With DFT (r2SCAN), we obtain for a two-dimensional structure of SnSiSSe3 an average nearest-neighbor distance ⟨d_NN⟩ of 2.481 Å, an out-of-plane distance between the outermost atoms of 3.081 Å, an a of 3.606 Å, a b lattice parameter of 6.318 Å and a Si-site bond length averaged over the 6 nearest neighbours of 2.470 Å.
With DFT-PBEsol, we obtain for the manganese zirconium lead oxide Mn2ZrPbO6 [R3, no. 146] (constrained to the Mn2ZrSnO6 lattice) an average nearest-neighbor distance ⟨d_NN⟩ of 2.005 Å and a Pb-site bond length averaged over the 6 nearest neighbours of 2.522 Å.
With DFT-PBEsol, we obtain for Cu6P3As [R-3m] an average nearest-neighbor distance ⟨d_NN⟩ of 2.307 Å, an a of 7.661 Å, a cell parameter along the c axis of 9.171 Å and a Cu-site bond length averaged over the 8 nearest neighbours of 2.509 Å.
Calculations on Ge3Cl8 [P21/c, no. 14] (+1.6% strain along the [010] axis, no transverse cell relaxation) with rev-vdW-DF2 yield an average nearest-neighbor distance ⟨d_NN⟩ of 2.372 Å, a shortest Ge–X distance (X in the first shell) of 2.283 Å and a distance from Ge to its farthest first-shell neighbor of 2.486 Å.